## wurtzite BeO, $\mathrm{Ru_{i}}$ center
HSE06 results
remark: a lower state may be missing; less sure for a partly filled d or f shell; a charge may not be stable; the carriers may be the host's own; the host's gap may be too narrow; this method missed its lab check
E(4+/3+) - E$_{VBM}$: 0.27 eV
E$_{CBM}$ - E(4+/3+): 9.30 eV